DFT results

Compound & Symmetry & System & Method & Result & measured \\
\hline
Hf$_4$PdCu & P4/mmm, no. 123 & - & r²SCAN & ΔE$_f$ -0.33 eV/atom & - \\
zinc metavanadate (ZnV$_2$O$_6$) & Pbcn, no. 60 & - & the study of doping limits (r²SCAN, against HSE06's band edges) & CBM energy minus n-type Fermi-level pinning energy 0.487 eV; p-type Fermi-level pinning energy above the valence-band maximum 1.92 eV & - \\
YNb$_2$O$_6$ & C2/m, no. 12 & - & r²SCAN & theoretical E$_{gap}$ 0.00 eV & - \\
Ca$_3$NdMn$_4$O$_{12}$ & Pm, no. 6 & - & r²SCAN & modulus of elasticity in shear 95 GPa; Young modulus 245 GPa & - \\
Ti4In2ON & P-3m1 & - & r²SCAN & ΔE$_f$ -1.32 eV/atom & - \\
Ag$_2$GeTe$_2$Se & Cmc2$_1$, no. 36 & - & r²SCAN+rVV10 & ρ 5.98 g cm⁻³; ΔE vs. competing phases 44 meV/atom; cohesion energy 3.10 eV/atom & - \\
Ta$_3$NbRu$_2$ & Cmmm, no. 65 & - & r²SCAN & average volume per atom 16.3 A^3/atom & - \\
CuPdO$_2$ & Pmmm, no. 47 & - & r²SCAN & K$_0$ 174 GPa & - \\
Zr3GeN & Cmcm & (132) surface & r²SCAN & γ$_{surf}$ 2.04 J/m2 & - \\
Mg$_8$Cd$_8$Te$_3$Se$_{12}$S & C2, no. 5 & - & HSEsol & net spin moment 0.00 μB/atom & - \\
(10$\bar{1}$0) 2H-copper aluminum oxide surface & P6$_3$/mmc, no. 194 & - & r²SCAN & energy of adsorption of H$_2$O at a metal or metalloid ion site -0.85 eV; energy of adsorption of NH$_3$ at a metal or metalloid ion site -1.05 eV; ΔΔE_ads(H$_2$O − NH$_3$) at a metal/metalloid ion site 0.19 eV & - \\
As$_4$Te$_3$Se$_3$ & Cm, no. 8 & - & HSE06 & theoretical E$_{gap}$ 0.57 eV & As2Se1.5Te1.5 (alloy, amorphous): optical gap 0.94 eV (optical absorption edge) \\
SrCaGe & Pnma & gap: HSE06, wavelength: 589, thickness: 500 & r²SCAN with independent particles and HSE06's gap, at long wavelengths & independent-particle refractive index in the long-wavelength limit 3.54; long-wavelength birefringence in the independent-particle approximation 0.022 & - \\
Ca4BiBr5 & C2/m & - & r²SCAN+rVV10 & net spin moment 0.00 μB/atom & - \\
silver tetracyanoborate (AgBC$_4$N$_4$) & P$\bar{4}$3m, no. 215 & - & HSE06 & net spin moment 0.00 μB/atom & - \\
magnesium chloride (MgCl$_2$) & Im$\bar{3}$m, no. 229 & - & r²SCAN+rVV10 & ρ 1.81 g cm⁻³; ΔE vs. competing phases 466 meV/atom; cohesion energy 3.24 eV/atom & MgCl2 (R-3m): cohesive energy 1032.4 kJ/mol (298 K); MgCl2 (chloromagnesite, R-3m): density 2.325 g/cm³ \\